DFT results

compound & space group & functional & remark & result \\
\hline
tetragonal Sc$_2$ZrGaC & P4/mmm, #123 & HSE06 & - & calculated band gap 0.0 eV \\
rhombohedral Y$_2$Ga$_2$AlSb$_5$ & R3m, #160 & r2SCAN & without LO-TO splitting & ω$_{max}$(Γ) 309 cm⁻¹ \\